First-principles data

Crystal & System & Theory & Remark & log10 of the forward rate constant from the adsorbed state (s⁻¹) at 250 °C \\
\hline
amorphous MoO$_{3}$, OH coverage 4.1 nm⁻² (native MoOx model) & reaction Hf(NMe2)4 → Hf(NMe2)3* + NMe2* (Hf(NMe2)4 = tetrakis(dimethylamido)hafnium) at a full inhibitor layer of (dimethylamino)trimethylsilane (bound by SiMe3(NMe2) + H* → SiC3H9* + C2H7N; 2.7 per nm²), 1.46 nm² surface unit cell, gas-phase pressure of 10 Pa & transition-state theory on optB88-vdW//r2SCAN+rVV10 & not checked against measurements; a surface atom is drawn up, over an unknown barrier; from a constrained structure, not a true saddle; one patch of a glass that a learned potential made; with estimated vibrations & 1.7 \\